Simulation summary

LAK on r2SCAN geometries predicts that an O atom (bonded to 1 In and 2 Zn; 2.43 Å from the defect) at interstitial H (charge -1; as a hydroxyl; nearest metals Zn at 2.5 Å, Zn at 2.5 Å, Zn at 2.7 Å, Zn at 3.2 Å and Zn at 3.6 Å) in amorphous InGaZnO4 of low density (5.53 g/cm³) (remark: such values missed their lab check; a learned potential made the glass; it may ionize in a larger cell; metals trap two of the electrons, and in HSE06 such forms are almost never as stable as charge +1; includes a lasting rearrangement of the glass) has a C_Q(¹⁷O) of 4.58 MHz.
r2SCAN gives an O atom (bonded to 1 In and 2 Ga; 3.18 Å from the defect) at an O vacancy (charge +2; the missing O was bonded to 1 In, 1 Ga and 1 Zn; nearest metals In at 2.3 Å, Zn at 2.5 Å, Ga at 2.7 Å, In at 3.4 Å and In at 3.5 Å) in a-InGaZnO (In:Ga:Zn = 1:1:4) (remark: such values missed their lab check; a learned potential made the glass) a C_Q(¹⁷O) of 4.62 MHz and a quadrupolar asymmetry of 0.71.